DFT results

Crystal  System  Theory  Remark  Result
AlN (aluminum nitride)  Sr on the Al site (Sr_Al), charge +2, spin 3/2, about Cs symmetry  HSE06 hybrid DFT  the ground state is unsure  combined contribution of all aluminum atoms to the net spin magnetisation -0.01 electrons; combined contribution of all nitrogen atoms to the net spin magnetisation 2.86 electrons; combined contribution of all strontium atoms to the net spin magnetisation 0.15 electrons
corundum (aluminum oxide)  pair made of Si on the Al site and Si on the Al site (Si_Al–Si_Al), charge +1, spin 1/2, about C1 symmetry  PBEsol on HSE06 geometries  this charge is never the stable one  combined contribution of all aluminum atoms to the net spin magnetisation 0.05 electrons; combined contribution of all oxygen atoms to the net spin magnetisation 0.47 electrons; combined contribution of all silicon atoms to the net spin magnetisation 0.48 electrons